Compound  System  Functional  Remark  Energy barrier from the initial state to the transition state [eV]  Back-reaction barrier, Eb,rev [eV]  Energy of reaction (final minus initial state) [eV]
regular O atom near the interface of SiO2 on 4H-SiC(1-100)  1.3 Å into the amorphous SiO2 from interface 2, total charge +1, reaction: H in a bond of the channel → H on the interface's O  DFT (r2SCAN)  one path at one site in one model; the bonds that change differ from those named; not checked against measurements  0.93  1.67  -0.74
an O vacancy near the interface of La-doped HfO2/SiO2 on Si(001)  0.3 Å into the amorphous SiO2 from interface 3, the second interface of SiO2 with HfO2, total charge 0, reaction: the O vacancy + H2 → 2 H on its cations  HISS  one path at one site in one model; not checked against measurements  0.20  1.58  -1.38